DFT results

1. phosphorus as an impurity at the Σ = 11 (332) symmetrical tilt boundary about [1-10] in b.c.c. molybdenum, interstitial solute, N/A = 1.07 nm⁻²: PBEsol + Landauer transport (remark: the same calculation in r2SCAN missed its lab check on pure metals' clean boundaries; may not be converged) Δγ_GB (specific resistance change from the clean GB) 0.011 fΩ m², RA product 0.896 fΩ m², ⟨R⟩, average electron reflection probability 52.8 %, area-normalized Landauer conductance 0.5891 ×10¹⁵ S/m²
2. Ni substituting for Ru at the Σ3 (112)[1-10] symmetric tilt grain boundary in CsCl-type RuAl, solute coverage of 2.29 nm⁻²: LAK + Landauer transport (remark: the same calculation in r2SCAN missed its lab check on pure metals' clean boundaries; the solute hardly binds there; the solute's site lies off the boundary plane; may not be converged) Δγ_GB (specific resistance change from the clean GB) 0.184 fΩ m², RA product 0.881 fΩ m², ⟨R⟩, average electron reflection probability 54.6 %, area-normalized Landauer conductance 0.6199 ×10¹⁵ S/m²
3. substitutional W on the Ni site at the Σ5(310)[001] symmetric tilt grain boundary of CsCl-type NiAl, solute coverage of 3.86 nm⁻²: PBEsol + Landauer transport (remark: the same calculation in r2SCAN missed its lab check on pure metals' clean boundaries; may not be converged) Δγ_GB (specific resistance change from the clean GB) 0.287 fΩ m², RA product 0.843 fΩ m², ⟨R⟩, average electron reflection probability 45.9 %, area-normalized Landauer conductance 0.5443 ×10¹⁵ S/m²
4. Ta segregated at the fcc Cu Σ5 (310)[001] symmetric tilt GB, on Cu sites, solute coverage 2.47 atoms/nm²: PBEsol + Landauer transport (remark: the same calculation in r2SCAN missed its lab check on pure metals' clean boundaries; may not be converged) Δγ_GB (specific resistance change from the clean GB) 0.402 fΩ m², RA product 0.553 fΩ m², ⟨R⟩, average electron reflection probability 38.8 %, area-normalized Landauer conductance 0.7022 ×10¹⁵ S/m²
5. W at the (11-24)[1-100] symmetric tilt grain boundary in hcp Ru, on Ru sites, solute coverage 1.55 atoms/nm²: PBEsol + Landauer transport (remark: the same calculation in r2SCAN missed its lab check on pure metals' clean boundaries; may not be converged) Δγ_GB (specific resistance change from the clean GB) -0.004 fΩ m², RA product 0.737 fΩ m², ⟨R⟩, average electron reflection probability 56.4 %, area-normalized Landauer conductance 0.7648 ×10¹⁵ S/m²
6. C at the Σ5 (310)[001] symmetric tilt grain boundary in fcc Ir, interstitial, 1.07 solute atoms per nm²: LAK + Landauer transport (remark: the same calculation in r2SCAN missed its lab check on pure metals' clean boundaries; may not be converged) Δγ_GB (specific resistance change from the clean GB) -0.008 fΩ m², RA product 0.811 fΩ m², ⟨R⟩, average electron reflection probability 62.0 %, area-normalized Landauer conductance 0.7645 ×10¹⁵ S/m²
7. Ti segregated at the fcc Rh Σ5 (210)[001] symmetric tilt GB, on Rh sites, solute coverage 1.24 atoms/nm²: PBEsol + Landauer transport (remark: the same calculation in r2SCAN missed its lab check on pure metals' clean boundaries; may not be converged) Δγ_GB (specific resistance change from the clean GB) 0.060 fΩ m², RA product 0.377 fΩ m², ⟨R⟩, average electron reflection probability 46.9 %, area-normalized Landauer conductance 1.243 ×10¹⁵ S/m²
8. Sn substituted for Si at the (011) twin boundary in TiSi2 (C54 structure), 3.53 solutes/nm², a < b < c setting: r2SCAN + Landauer transport (remark: this method missed its lab check on pure metals' clean boundaries; may not be converged) Δγ_GB (specific resistance change from the clean GB) 0.171 fΩ m², RA product 0.998 fΩ m², ⟨R⟩, average electron reflection probability 37.9 %, area-normalized Landauer conductance 0.3798 ×10¹⁵ S/m²
9. Sn on the Ni site at the (110) twin boundary in MnP-type NiSi, solute coverage of 2.94 nm⁻²: r2SCAN + Landauer transport (remark: this method missed its lab check on pure metals' clean boundaries; the solute changed the boundary's structure; may not be converged) Δγ_GB (specific resistance change from the clean GB) 0.44 fΩ m², RA product 1.61 fΩ m², ⟨R⟩, average electron reflection probability 49.4 %, area-normalized Landauer conductance 0.3061 ×10¹⁵ S/m²
10. C at the symmetric Σ3 (111)[1-10] tilt GB in body-centered cubic W, interstitial solute, N/A = 5.75 nm⁻²: r2SCAN + Landauer transport (remark: this method missed its lab check on pure metals' clean boundaries; the functionals differ widely on the added resistance; may not be converged) Δγ_GB (specific resistance change from the clean GB) 0.53 fΩ m², RA product 2.00 fΩ m², ⟨R⟩, average electron reflection probability 62.8 %, area-normalized Landauer conductance 0.3134 ×10¹⁵ S/m²
11. molybdenum substituted on the Al sublattice at the symmetric (101)[010] tilt grain boundary in θ-CuAl2, solute coverage of 1.08 nm⁻²: PBEsol + Landauer transport (remark: the same calculation in r2SCAN missed its lab check on pure metals' clean boundaries; a lower structure of the clean boundary exists; may not be converged) Δγ_GB (specific resistance change from the clean GB) 0.173 fΩ m², RA product 0.810 fΩ m², ⟨R⟩, average electron reflection probability 45.1 %, area-normalized Landauer conductance 0.5562 ×10¹⁵ S/m²
12. Mg substituting for Sc at the Σ5 (210)[001] symmetric tilt grain boundary in L12 Al3Sc, solute coverage of 2.68 nm⁻²: LAK + Landauer transport (remark: the same calculation in r2SCAN missed its lab check on pure metals' clean boundaries; may not be converged) Δγ_GB (specific resistance change from the clean GB) 0.69 fΩ m², RA product 2.25 fΩ m², ⟨R⟩, average electron reflection probability 56.4 %, area-normalized Landauer conductance 0.2503 ×10¹⁵ S/m²